Computed values

formula; case; theory; remark; impurity segregation energy from substitutional solution in bulk rhodium, energetically most favourable site (negative if bound) [eV]
Ti at the fcc Rh Σ7 (321)[-111] symmetric tilt GB; area per solute atom of 0.81 nm²; PBEsol; the same calculation in r2SCAN missed its lab check; -0.05